formula, symmetry, system, method, result
trigonal Hf2SSe3, "P3m1, trigonal", biaxially strained by -1.5% in the (0001) plane, MACE-MPA-0+D3(BJ) (machine-learned potential), strain energy 4.701 meV atom⁻¹; ⟨σ_∥⟩ (tension positive) -2.215 GPa
orthorhombic Pb3Sn3STe5, "Pmmm, orthorhombic", uniaxial strain ε = -0.75% along [001], PET-OMAD-S (machine-learned potential), "strain energy 0.204 meV atom⁻¹; σ (uniaxial, tension positive) -0.249 GPa"
monoclinic InGaPAs, "Pm, monoclinic", biaxially strained by +3% in the (100) plane, LDA, strain energy 18.95 meV atom⁻¹; ⟨σ_∥⟩ (tension positive) 4.088 GPa
ScAlN2, P4/mmm, +0.8% biaxial strain in the (100) plane, r²SCAN+D3(BJ), strain energy 2.230 meV atom⁻¹; ⟨σ_∥⟩ (tension positive) 4.457 GPa